First-principles data

crystal	space group	functional	remark	result	experimental value
Y7Pt2Se2	Imm2	r2SCAN	metallic, and in good metals electrons carry most of the heat	Pugh's ductility index (B/G) 2.01; P-wave velocity VP 4.08 km/s; transverse wave speed cT 2.23 km/s; average speed of sound 2.49 km/s; θD 251 K; κ_min 0.55 W/(m K)	-
Cs2CdI3Cl	Immm	r2SCAN+rVV10	-	dNN(Cd–Cl) 2.69 Å; dNN(Cd–I) 2.93 Å; dNN(Cs–I) 3.75 Å	-
La2Co2In	Pbam	r2SCAN	-	partial DOS of La 5d states at EF per eV and La atom 0.55; partial DOS of La 4f states at EF per eV and La atom 0.084; partial DOS of Co 3d states at EF per eV and Co atom 0.59; partial DOS of In 5s states at EF per eV and In atom 0.024; partial DOS of In 5p states at EF per eV and In atom 0.59	-
HfTiMoCu	F-43m	r2SCAN	-	absorption cross section per unit volume of a small sphere in water from 400 to 700 nm 13 μm²/μm³; absorption cross section per unit volume of a small sphere in water from 700 to 1350 nm 3.9 μm²/μm³	-
Ho4PdGa12	Im-3m	r2SCAN	-	average Bader charge of Ho 1.45 e; average Bader charge of Pd -0.86 e; average Bader charge of Ga -0.41 e	-
CeFeO3 orthoferrite	-	r2SCAN+U	-	energy above the convex hull 8 meV per atom; theoretical density 6.70 g/cc	density 6.827 g/cm³ (perovskite, from unit-cell volume)
TiSe2	R-3m	r2SCAN+rVV10	-	partial DOS of Ti 3d states at EF per eV and Ti atom 0.37; partial DOS of Se 4p states at EF per eV and Se atom 0.080	-
ZrNi8Zn3	P3m1	r2SCAN	-	magnetization 0.15 T; spin polarisation P(EF) -42 %	-
ZnTcF6	R-3	r2SCAN	-	site-projected magnetic moment of Tc 1.74 μB; site-projected magnetic moment of F 0.07 μB	-
ordered BaSn1.5Ge0.5	Pmm2	r2SCAN	-	CIE 1976 lightness 71; redness (a*) -1; color parameter b* -1; C* 2	-
KBa2LaF8	I-4m2	r2SCAN	-	mean atoms-in-molecules (AIM) basin volume for K 18.8 Å³; mean atoms-in-molecules (AIM) basin volume for Ba 24.1 Å³; mean atoms-in-molecules (AIM) basin volume for La 18.3 Å³; mean atoms-in-molecules (AIM) basin volume for F 16.2 Å³	-
Cd2PdBr8	C2/m	r2SCAN+rVV10	-	energy separation between the two highest valence bands 0.00 eV	-